Computed values

When Cl substituting for Si at the coincidence interface of Si-terminated CoSi2(111) with bcc Ta(110) (lowest-energy site, 1 solute per 1.22 nm², 5:8 coincidence of surface cells, 24.7° rotation, Ta strained 0.5% and -1.5%) is calculated with DFT-r2SCAN (remark: an idealized interface, with no sites tried inside the Ta), the distance between the chlorine solute and its closest cobalt neighbor is 2.15 Å, the distance between the chlorine solute and its closest tantalum neighbor is 2.36 Å, the distance between the chlorine solute and its closest silicon neighbor is 2.70 Å, the Bader charge of the Cl solute is -0.73 e and the Voronoi polyhedral volume of the Cl solute atom is 14.4 Å^3.